Simulation summary

compound  symmetry  case  theory  result
CuSe (copper monoselenide)  No. 129  nanosheet, N = 2 layers  PBE+D3(BJ)  mean distance to the nearest neighbour 2.427 Å; height between the outermost atoms 8.511 Å; mean spacing of the layers 5.338 Å
rhombohedral Bi  R-3m  (0001) surface, 15.5 Å film  PBEsol  mean distance to the nearest neighbour 3.070 Å; distance between the film's outermost nuclei 13.39 Å; shortest distance between two atoms 3.069 Å
rutile germanium oxide(001)  -  4.4 Å slab  PBE  mean distance to the nearest neighbour 1.812 Å; distance between the film's outermost nuclei 3.277 Å; shortest distance between two atoms 1.791 Å
InScZnO₄(112̄0)  No. 160  6.8 Å slab  PBEsol  mean distance to the nearest neighbour 1.971 Å; distance between the film's outermost nuclei 5.258 Å; shortest distance between two atoms 1.880 Å